Calculated properties

With r²SCAN, we obtain for a Si DB backed by three C atoms near the 4H-SiC(1-100)/SiO$_{2}$ interface (0.4 Å into the 4H-SiC from interface 2) (remark: one site in one model; a nearby site is lower; a lower state of another sort isn't counted; the same calculation in HSE06 failed its lab check) a transition level above valence band of 4H-SiC (+1/0) of 1.95 eV and a transition level above valence band of 4H-SiC (0/-1) of 2.47 eV.

Calculations on interstitially incorporated H close to where the Al$_{2}$O$_{3}$ film meets the 4H-SiC(0001) substrate (5.2 Å into the 4H-SiC from interface 1, the Si face, (0001), of 4H-SiC against Al2O3, bonded to 1 C + 1 Si at charge +1, bonded to 4 Si at charge -1) with TASK (remark: one site in one model; the same calculation in HSE06 missed its lab check) yield a transition level above valence band of 4H-SiC (+1/-1) of 1.45 eV.